Computed values

[r2SCAN+SOC] SnSb (space group Pmna) (remark: doubtful: it includes the strain energy of another functional's geometry): E_f = 0.2 eV atom⁻¹
[TM] V5Ir (space group Cmmm) (remark: doubtful: it includes the strain energy of another functional's geometry): E_f = -0.3 eV atom⁻¹